HSE06 predicts that monoclinic BaTi₅O₁₁ (barium pentatitanate) (#14) has an electronic permittivity of 4.91, a refractive index of 2.22, a birefringence of 0.064, a reflectance below the gap of 0.143 and an electronic polarisability of 27.2 Å³ per formula unit.
r2SCAN gives trigonal ZrSn₂O₆ (#162) an electronic permittivity of 4.33, an ionic permittivity of 13.6, a refractive index of 2.08, a birefringence of 0.057, a reflectance below the gap of 0.123 and an electronic polarisability of 13.8 Å³ per formula unit.
HSE06 predicts that monoclinic SrAlTaO₅ (#15) has an electronic permittivity of 3.48, a refractive index of 1.87, a birefringence of 0.053, a reflectance below the gap of 0.091 and an electronic polarisability of 11.5 Å³ per formula unit.
HSE06 predicts that orthorhombic Bi₃B₅O₁₂ (#62) has an electronic permittivity of 3.68, a refractive index of 1.92, a birefringence of 0.109, a reflectance below the gap of 0.099 and an electronic polarisability of 26.2 Å³ per formula unit.
HSE06 predicts that KGdS2 (R-3m) has an electronic permittivity of 4.40, a refractive index of 2.10, a birefringence of 0.247, a reflectance below the gap of 0.125 and an electronic polarisability of 13.2 Å³ per formula unit.
r2SCAN gives trigonal Li₄P₂S₆ (lithium hexathiohypodiphosphate) (#164) an electronic permittivity of 4.95, an ionic permittivity of 5.64, a refractive index of 2.22, a birefringence of 0.209, a reflectance below the gap of 0.144 and an electronic polarisability of 28.7 Å³ per formula unit.
r2SCAN+U and HSE06 predicts that orthorhombic MgGaVO₄ (#74) (remark: has imaginary modes) has an electronic permittivity of 3.82, a refractive index of 1.96, a birefringence of 0.065, a reflectance below the gap of 0.105, an electronic polarisability of 8.34 Å³ per formula unit and a highest polar longitudinal frequency of 781 cm-1.
r2SCAN gives tetragonal Sr(NH₂)₂ (strontium amide) (#141) (remark: has imaginary modes) an electronic permittivity of 2.67, an ionic permittivity of 4.75, a refractive index of 1.63, a birefringence of 0.014, a reflectance below the gap of 0.058 and an electronic polarisability of 7.03 Å³ per formula unit.